DFT results

1. reaction O2* → 2 O* on Ru(10-15) precovered with 0.6 cymene per nm², 1.69 nm² cell, cymene: p-cymene: rev-vdW-DF2 (remark: the search may have missed a lower arrangement of the layer) O···O distance in the TS, breaking bond 1.53 Å, abs(ν_imag) at the TS, rigid slab 357 cm^-1, q_Bader(ads) at the TS -0.90 e, zero-point vibrational energy correction to the forward reaction barrier -0.03 eV